Computed values

crystal	space group	case	method	remark	result
La5Lu3O12	Pm	-	MACE-MPA-0+D3(BJ) (machine-learned potential)	-	formation energy -3.63 eV/atom
Hf2V3Cr	R-3m	-	HSE06	without LO-TO splitting	highest Γ-point phonon frequency 266 cm^-1
ZrTe2S	P21/m	-	rVV10	-	cell volume per atom 26.7 Å³ per atom
NbAg4	I4/m	(001)-plane biaxial strain: -3%, cell clamped out of plane	PBEsol	-	minimum optical phonon frequency ω_min at the Γ point (imaginary modes negative) 132.9 cm^-1
MgCd4Se3Te2	R3m	-	B3LYP	-	cell volume per atom 32.3 Å³ per atom
ordered Ba1.5Sr1.5Zn	Immm	-	HSE06	-	average DOS within approximately ±0.4 eV of the Fermi level 0.922 states/eV per atom; shear modulus (VRH average) 9.75 GPa; E_VRH 23.60 GPa; ω_max(Γ) of the simulation cell 103.6 cm^-1; formation energy referenced to the P4/mmm phases of Sr3Zn and Ba3Zn -2.220 meV/atom; Poisson's ratio from the Hill-averaged bulk and shear moduli 0.210
Y4AlGaSi4	C2/m	-	HSE06	-	formation energy -0.80 eV/atom
Ga3Al4P7	R3m	-	GFN1-xTB (tight binding)	-	cell volume per atom 21.8 Å³ per atom
Li2Al	Cmcm	at the lattice parameters of Li2Ga	HSE06	without LO-TO splitting	highest Γ-point phonon frequency 443 cm^-1
Sc6AlSnC2	Fm-3m	-	r2SCAN	-	formation energy -0.85 eV/atom
MoAlO4	Cmmm	at the lattice parameters of MoInO4	PET-OMat-S (machine-learned potential)	without LO-TO splitting	highest Γ-point phonon frequency 627 cm^-1
Cs2LiInI4	P2/m	-	r2SCAN+rVV10	-	theoretical Eg 2.72 eV